Calculated properties

| crystal | case | functional | remark | second in-plane principal strain ε_2 of the electrode lattice-matched to the film (tension positive) [%] | higher principal epitaxial strain of the electrode on the film (tensile positive) [%] |
|---|---|---|---|---|---|
| a shorted capacitor of polar (Pca21) Hf0.5Zr0.5O2 (111) between Ir(111) electrodes | 4 cation planes thick, ordered alloy, fcc Ir strained to fit the film, abrupt single-domain model, polarization counted from cubic fluorite | r2SCAN+rVV10 | not checked against measurements | -0.8 | 1.8 |
| a shorted capacitor of wurtzite Al0.67Sc0.33N (0001) between Ti-ended TiB2(0001) electrodes | 8 cation planes thick, ordered alloy with zigzag chains of the rarer cation, AlB2-type TiB2 strained to fit the film, abrupt single-domain model | r2SCAN+rVV10 | not checked against measurements | -6.8 | -6.3 |